ZrNb<sub>2</sub> (space group Fd-3m), on the lattice of ZrV2; SCAN; DOS near E<sub>F</sub> (about ±0.2 eV) 1.266 states/eV per atom
HfSSe, freestanding sheet; PBEsol; theoretical band gap 0.6 eV
YInGa<sub>2</sub>O<sub>6</sub> (space group R3), +1% biaxial strain in the (10-10) plane; PBE; lattice parameter c 14.39 angstrom; crystal density 6.003 g cm⁻³; average nearest-neighbor distance 2.063 angstrom; smallest first-neighbour distance of gallium 2.003 angstrom; maximum distance from Ga to its first-shell neighbors 2.157 angstrom; relative change in the (10-10) interplanar spacing -0.884 %
Ge<sub>5</sub>SiN<sub>8</sub> (space group Pm), at 10 GPa; HSE06@PBE; theoretical band gap 4.1 eV
In<sub>8</sub>P<sub>3</sub>As<sub>5</sub> (space group Pm), +2% biaxial strain in the (001) plane, other dimensions held; r2SCAN; average nearest-neighbor distance 2.620 angstrom; smallest first-neighbour distance of arsenic 2.651 angstrom; maximum distance from As to its first-shell neighbors 2.686 angstrom
HgNb<sub>2</sub> (space group P6<sub>3</sub>/mmc); PBE; theoretical band gap 0.0 eV
GeSe, sheet, on the lattice of GeS; optB88-vdW (remark: doubtful: it relaxed to a cell whose proportions differ from the given one's by over 8%); electron affinity (EA) 3.8 eV
GeSi<sub>4</sub>C<sub>5</sub> (space group R3m); PBE; theoretical band gap 1.9 eV